At the HSE level, HfVCN (space group P4/nmm, #129) shows an electronic DOS in a window of about ±0.2 eV centered on the Fermi energy of 0.288 states/eV per atom.

At the r²SCAN+rVV10 level, Bi3AlGa3N (space group Pmm2, #25) shows an electronic DOS in a window of about ±0.2 eV centered on the Fermi energy of 0.300 states/eV per atom.

At the DFT-LDA level, V3Ta2HfC3 (space group P3m1, #156) shows an electronic DOS in a window of about ±0.2 eV centered on the Fermi energy of 0.633 states/eV per atom.

At the r²SCAN+SOC level, ZnAuGe (space group F-43m, #216) shows an electronic DOS in a window of about ±0.2 eV centered on the Fermi energy of 0.278 states/eV per atom and a ⟨v_F⟩ of 10.67 10⁵ m/s.